Computed values

Within r²SCAN, the (311) rocksalt gallium nitride surface in No. 225 is found to have a surface formation energy of 1.36 J m-2.
Within r2SCAN+rVV10, the (01-13) Mg3STe2 surface in No. 156 is found to have a surface formation energy of 0.54 J m-2.
the (110) antiperovskite NPSr3 surface in No. 221 was studied in r2SCAN+rVV10, where its surface formation energy equals 0.65 J m-2.
the (110) STeZn2 surface in No. 122 was studied in r²SCAN, where its surface formation energy equals 0.38 J m-2.
The (001) surface of Sr2IrNbO6 in C2/m was studied in r²SCAN, where its surface formation energy equals 1.63 J m-2.
the (02-21) CoF9V2 surface in No. 164 was studied in r²SCAN, where its surface formation energy equals 0.42 J m-2.
the (11-22) Ge3Hf5 surface in No. 193 was studied in r²SCAN, where its surface formation energy equals 1.87 J m-2.
Within r²SCAN, the (001) surface of NaMgH3 in Pnma is found to have a surface formation energy of 0.56 J m-2.
Within r²SCAN, the (10-11) face of BaAl2H8 (barium tetrahydroaluminate) in No. 166 is found to have a surface formation energy of 0.14 J m-2.
The (10-12) surface of YSc2S3 in P-3m1 was studied in r²SCAN, where its surface formation energy equals 0.59 J m-2.
Within r²SCAN, the (110) FNb2O6Sb surface in No. 74 is found to have a surface formation energy of 0.21 J m-2.
the (102) AsCu3S4 surface in No. 121 was studied in r²SCAN, where its surface formation energy equals 0.35 J m-2.
Within r²SCAN, the (001) CeCrN2 surface in No. 62 (remark: may be polar) is found to have a surface formation energy of 2.03 J m-2.
The (001) surface of Ba2CdS3 in Pnma was studied in r2SCAN+rVV10, where its surface formation energy equals 0.59 J m-2.
Within r2SCAN+rVV10, the (010) Bi7Nd3 surface in No. 71 is found to have a surface formation energy of 0.74 J m-2.
The (112) surface of NiRh6Ga5 in Immm was studied in r²SCAN, where its surface formation energy equals 1.92 J m-2.
The (010) surface of Bi2Fe4O9 in Pbam was studied in r2SCAN+U, where its surface formation energy equals 0.78 J m-2.
Within r²SCAN, the (110) CsCl-type CaHg surface in No. 221 is found to have a surface formation energy of 0.69 J m-2.
Within r²SCAN, the (101) FePt2Ti surface in No. 123 is found to have a surface formation energy of 2.38 J m-2.
the (42-3) Cr2MoV8 surface in No. 12 was studied in r²SCAN, where its surface formation energy equals 2.80 J m-2.
the (120) Fe4Ga11Mn9 surface in No. 65 was studied in r²SCAN, where its surface formation energy equals 1.31 J m-2.
The (112) surface of Cu3AsO4 in I-42m was studied in r²SCAN, where its surface formation energy equals 0.05 J m-2.
The (110) surface of Rb2TeS4 in C2/m was studied in r2SCAN+rVV10, where its surface formation energy equals 0.27 J m-2.
Within r²SCAN, the (0001) BaCF2O3Zn surface in No. 176 is found to have a surface formation energy of 0.51 J m-2.